At the r²SCAN+rVV10 level, an isolated Cu adatom on Al(111) whose top layer contains Si at a fraction of 1/4 (remark: the adatom is metastable, as it's lower once it enters or rearranges the surface; it's partly embedded in the top layer; the added element's arrangement is assumed) shows a shortest interatomic distance to Si at the equilibrium adsorption site (lowest in energy) of 2.20 Å, an adatom z coordinate at its ground-state site, with the clean surface's topmost atom at z = 0 of 0.97 Å and an adatom local spin magnetic moment, magnitude, by Hirshfeld analysis at the energetically most favorable site of 0.00 μB. At the r²SCAN+rVV10 level, a single Ti adatom on bare C54-TiSi2(001) (remark: the adatom is metastable, as it's lower once it enters or rearranges the surface; the thin slab distorts; the surface is metastable, as it has a lower form) shows a shortest interatomic distance to Si at the equilibrium adsorption site (lowest in energy) of 2.55 Å, an adatom z coordinate at its ground-state site, with the clean surface's topmost atom at z = 0 of 0.84 Å, a Bader partial charge at the energetically preferred site of 0.95 e and an adatom local spin magnetic moment, magnitude, by Hirshfeld analysis at the energetically most favorable site of 0.60 μB.